{"formula": "BaHfAs2O8", "sg": "C2/m", "xc": "DFT-PBEsol", "bulk modulus K [GPa]": 51}